When NiAs-type RhBi is calculated with r2SCAN, the bulk modulus is 128 GPa.
When LuAlCO (space group P63mc) is calculated with r2SCAN, the volume is 12.7 Å³/atom.
When Tl5Zn2F13 (space group I4/mmm) is calculated with r2SCAN, the volume is 14.5 Å³/atom.
When K2HgSe2 (space group C2/m) is calculated with r²SCAN+rVV10, the formation energy is -0.98 eV/atom.